Simulation summary

| formula | space group | case | theory | remark | result |
|---|---|---|---|---|---|
| Cs2HfF6 | P-3m1 | F vacancy | r2SCAN with HSE06 band edges | - | PL FWHM (300 K, hole capture, initial charge 0) 0.70 eV |
| pyrite-type MgSe2 | Pa-3 | N on Se's site | r2SCAN with HSE06 band edges | further charges may be stable | full width at half maximum of the emission band at 300 K for electron capture at charge 0 0.41 eV |
| KNd(SO4)2·H2O | P2_1/c, No. 14 | substitutional N on the O site (NO), Wyckoff 4e, x = 0.3, y = 0.54, z = 0.53 | r2SCAN with HSE06 band edges | - | full width at half maximum of the emission band at 300 K for electron capture at charge 0 0.83 eV |
| NaPrTe2 | Fd-3m, No. 227 | Pr monovacancy (VPr) | r2SCAN+rVV10 with HSE06 band edges | further charges may be stable | full width at half maximum of the emission band at 300 K for electron capture at charge -2 0.32 eV |